Calculated properties

Formula; Space group; Case; Functional; Remark; Result
Li2Sb; P-62c; r2SCAN structure; r2SCAN + Boltzmann transport with a constant relaxation time; "this method missed its lab check on Hall coefficients for a constant mean free path; a component's sign depends on the scattering that is assumed; may not be converged; so anisotropic that a polycrystal's value can lie far from the mean"; "normal Hall coefficient at 295 K (low field along a, negative for n-type conduction) 11.1 ×10⁻¹⁰ m³/C; ordinary weak-field Hall coefficient at 295 K with the field along the c axis (negative for electron-like carriers) 28.0 ×10⁻¹⁰ m³/C; ordinary RH at 295 K (low-field limit, directional average, negative if electron-like) 16.8 ×10⁻¹⁰ m³/C"
Rh3P2; P-4m2; r2SCAN structure; PBEsol + Boltzmann transport with a constant relaxation time; "the same calculation in r2SCAN missed its lab check on Hall coefficients for a constant mean free path; the lattice has imaginary phonons at 295 K in one or more functionals"; "normal Hall coefficient at 295 K (low field along a, negative for n-type conduction) 0.007 ×10⁻¹⁰ m³/C; ordinary weak-field Hall coefficient at 295 K with the field along the c axis (negative for electron-like carriers) -0.617 ×10⁻¹⁰ m³/C; ordinary RH at 295 K (low-field limit, directional average, negative if electron-like) -0.201 ×10⁻¹⁰ m³/C"
HfReSi; No. 189; relaxed using the r2SCAN functional; r2SCAN with spin–orbit coupling + Boltzmann transport with a constant relaxation time; "the same calculation in r2SCAN missed its lab check on Hall coefficients for a constant mean free path; so anisotropic that a polycrystal's value can lie far from the mean"; "normal Hall coefficient at 295 K (low field along a, negative for n-type conduction) 8.19 ×10⁻¹⁰ m³/C; ordinary weak-field Hall coefficient at 295 K with the field along the c axis (negative for electron-like carriers) 12.1 ×10⁻¹⁰ m³/C; ordinary RH at 295 K (low-field limit, directional average, negative if electron-like) 9.50 ×10⁻¹⁰ m³/C"
BaAl2Ge2; No. 139; relaxed using the r2SCAN functional; r2SCAN + Boltzmann transport with a constant relaxation time; this method missed its lab check on Hall coefficients for a constant mean free path; "normal Hall coefficient at 295 K (low field along a, negative for n-type conduction) 4.94 ×10⁻¹⁰ m³/C; ordinary weak-field Hall coefficient at 295 K with the field along the c axis (negative for electron-like carriers) -2.07 ×10⁻¹⁰ m³/C; ordinary RH at 295 K (low-field limit, directional average, negative if electron-like) 2.60 ×10⁻¹⁰ m³/C"
Lu3Ru2Ge3; No. 63; structure optimized with r2SCAN, axes chosen so that c > b > a; HSE06 + Boltzmann transport with a constant mean free path; "the same calculation in r2SCAN missed its lab check; so anisotropic that a polycrystal's value can lie far from the mean"; "normal Hall coefficient at 295 K (low field along a, negative for n-type conduction) 0.466 ×10⁻¹⁰ m³/C; 295 K ordinary Hall coeff. (low field, B along b, − for electrons, + for holes) 6.78 ×10⁻¹⁰ m³/C; ordinary weak-field Hall coefficient at 295 K with the field along the c axis (negative for electron-like carriers) 8.56 ×10⁻¹⁰ m³/C; ordinary RH at 295 K (low-field limit, directional average, negative if electron-like) 5.27 ×10⁻¹⁰ m³/C"
SnNb3S6; P63/mcm; r2SCAN structure; r2SCAN with spin–orbit coupling + Boltzmann transport with a constant relaxation time; "the same calculation in r2SCAN missed its lab check on Hall coefficients for a constant mean free path; so anisotropic that a polycrystal's value can lie far from the mean; numerically unsure, as it hardly conducts in one direction"; "normal Hall coefficient at 295 K (low field along a, negative for n-type conduction) 8.11 ×10⁻¹⁰ m³/C; ordinary weak-field Hall coefficient at 295 K with the field along the c axis (negative for electron-like carriers) 14.0 ×10⁻¹⁰ m³/C; ordinary RH at 295 K (low-field limit, directional average, negative if electron-like) 10.1 ×10⁻¹⁰ m³/C"
LaIn3; No. 221; relaxed using the r2SCAN functional; HSE06 + Boltzmann transport with a constant mean free path; "the same calculation in r2SCAN missed its lab check; the mean Hall coefficient's sign depends on the scattering that is assumed"; 295 K ordinary Hall coeff. (low field, − for electrons, + for holes) 0.037 ×10⁻¹⁰ m³/C
LuPdIn; No. 189; relaxed using the r2SCAN functional; r2SCAN with spin–orbit coupling + Boltzmann transport with a constant relaxation time; "the same calculation in r2SCAN missed its lab check on Hall coefficients for a constant mean free path; the mean Hall coefficient's sign depends on the scattering that is assumed; so anisotropic that a polycrystal's value can lie far from the mean"; "normal Hall coefficient at 295 K (low field along a, negative for n-type conduction) 1.50 ×10⁻¹⁰ m³/C; ordinary weak-field Hall coefficient at 295 K with the field along the c axis (negative for electron-like carriers) 6.89 ×10⁻¹⁰ m³/C; ordinary RH at 295 K (low-field limit, directional average, negative if electron-like) 3.30 ×10⁻¹⁰ m³/C"
ullmannite-type PdSbS; P213; r2SCAN structure; r2SCAN with spin–orbit coupling + Boltzmann transport with a constant mean free path; "the same calculation in r2SCAN missed its lab check; the mean Hall coefficient's sign depends on the scattering that is assumed"; 295 K ordinary Hall coeff. (low field, − for electrons, + for holes) 7.62 ×10⁻¹⁰ m³/C
MgAlSi; No. 62; geometry optimized at the r²SCAN level, axis convention b < a < c; LAK + Boltzmann transport with a constant relaxation time; "the same calculation in r2SCAN missed its lab check on Hall coefficients for a constant mean free path; a component's sign depends on the scattering that is assumed; so anisotropic that a polycrystal's value can lie far from the mean"; "normal Hall coefficient at 295 K (low field along a, negative for n-type conduction) 0.093 ×10⁻¹⁰ m³/C; 295 K ordinary Hall coeff. (low field, B along b, − for electrons, + for holes) 0.412 ×10⁻¹⁰ m³/C; ordinary weak-field Hall coefficient at 295 K with the field along the c axis (negative for electron-like carriers) 0.457 ×10⁻¹⁰ m³/C; ordinary RH at 295 K (low-field limit, directional average, negative if electron-like) 0.321 ×10⁻¹⁰ m³/C"
CaZn2Si2; I4/mmm; r2SCAN structure; PBEsol + Boltzmann transport with a constant mean free path; "the same calculation in r2SCAN missed its lab check; a component's sign depends on the scattering that is assumed"; "normal Hall coefficient at 295 K (low field along a, negative for n-type conduction) 1.81 ×10⁻¹⁰ m³/C; ordinary weak-field Hall coefficient at 295 K with the field along the c axis (negative for electron-like carriers) -2.69 ×10⁻¹⁰ m³/C; ordinary RH at 295 K (low-field limit, directional average, negative if electron-like) 0.314 ×10⁻¹⁰ m³/C"
CaRhIn; No. 62; geometry optimized at the r²SCAN level, axis convention b < a < c; r2SCAN + Boltzmann transport with a constant relaxation time; "this method missed its lab check on Hall coefficients for a constant mean free path; a component's sign depends on the scattering that is assumed"; "normal Hall coefficient at 295 K (low field along a, negative for n-type conduction) 0.044 ×10⁻¹⁰ m³/C; 295 K ordinary Hall coeff. (low field, B along b, − for electrons, + for holes) -3.84 ×10⁻¹⁰ m³/C; ordinary weak-field Hall coefficient at 295 K with the field along the c axis (negative for electron-like carriers) 0.302 ×10⁻¹⁰ m³/C; ordinary RH at 295 K (low-field limit, directional average, negative if electron-like) -1.17 ×10⁻¹⁰ m³/C"